{"compound": "ordered Rb₀.₈Na₀.₂H", "space_group": "R-3m, no. 166", "method": "DFT (r2SCAN)", "theoretical least direct gap [eV]": 3.37}
{"compound": "Ca₂Pd₃ZnAl₄", "space_group": "P-4m2, no. 115", "method": "DFT (r2SCAN)", "unscreened plasma energy of free electrons [eV]": 5.40, "least unscreened plasma energy over polarisations [eV]": 4.44, "lowest plasmon [eV]": 13.12, "plasmonic quality −ε1/ε2 at 633 nm": 1.3, "sunlight absorbed by an opaque piece [%]": 24, "daylight through a 10 nm film [%]": 37}
{"compound": "Ba₃UO₆", "space_group": "P2₁/c, no. 14", "method": "DFT (r2SCAN)", "electrons per atom (filled shells, O 2p)": 5.0, "band centre from the valence band top (filled shells, O 2p) [eV]": -1.57}
{"compound": "chalcopyrite LiInTe₂", "space_group": "I-42d, no. 122", "method": "r2SCAN with spin–orbit coupling", "valence split off energy [eV]": 0.83, "valence spin splitting [meV]": 0.00, "valence spin splitting coefficient α [eV Å]": 0.12, "conduction spin splitting [meV]": 0.00, "conduction spin splitting coefficient α [eV Å]": 0.06}